## As2BrIZn4 (I-4, no. 82), +1.6% biaxial strain in (100), no Poisson relaxation
GGA-PBEsol results
minimum optical phonon frequency ω_min at the Γ point (imaginary modes negative): 30.88 cm^-1

## BaCaO8Sn3 (Cm, no. 8)
r²SCAN results
minimum optical phonon frequency ω_min at the Γ point (imaginary modes negative): 102.7 cm^-1
average ε∞: 3.520
directionally averaged long-wavelength refractive index: 1.876

## Cl2InK (R-3m, no. 166)
PET-OMat-S (machine-learned potential) results
minimum optical phonon frequency ω_min at the Γ point (imaginary modes negative): -63.25 cm^-1

## CuLiS4Sc2 (I-42m, no. 121), keeping the LiCuSc2Se4 lattice
SevenNet-0 (machine-learned potential) results
minimum optical phonon frequency ω_min at the Γ point (imaginary modes negative): 47.53 cm^-1

## AuBa2CoN (P4/mmm, no. 123), 4.5 GPa
PET-OMat-S (machine-learned potential) results
minimum optical phonon frequency ω_min at the Γ point (imaginary modes negative): 38.32 cm^-1

## TaCu3 (Pm-3m)
SevenNet-l3i5 (machine-learned potential) results
minimum optical phonon frequency ω_min at the Γ point (imaginary modes negative): 99.66 cm^-1

## Ge4Ni2Pd (R-3m, no. 166), under biaxial strain of +1.5% in the (0001) plane
GGA-PBEsol results
minimum optical phonon frequency ω_min at the Γ point (imaginary modes negative): 72.90 cm^-1

## Au2GeTe4Zn (I-4, no. 82), keeping the Ag2ZnGeTe4 lattice
r²SCAN results
minimum optical phonon frequency ω_min at the Γ point (imaginary modes negative): 18.25 cm^-1